Calculated properties

r2SCAN + T-matrix and Boltzmann transport gives a substitutional W impurity at the C site (W$_{\mathrm{C}}$) in 4H-silicon carbide (4H polytype, C(h) site, neutral, W relaxed off-site into an interstitial-vacancy-like configuration, defect concentration 1×10²⁰ cm⁻³, T = 300 K, RTA) (remark: this method missed its lab check) a phonon frequency at 50% cumulative lattice thermal conductivity of 2.1 THz and a phonon MFP at 50% thermal conductivity accumulation of 900 nm.
r2SCAN + T-matrix and Boltzmann transport gives a B interstitial (B$_{\mathrm{i}}$) in cubic diamond (carbon) (q = +1, defect density 1×10²⁰ cm⁻³, RTA at 300 K, without phonon-carrier scattering) (remark: this method missed its lab check on dopants that give free carriers) a phonon frequency at 50% cumulative lattice thermal conductivity of 4.6 THz and a phonon MFP at 50% thermal conductivity accumulation of 1500 nm.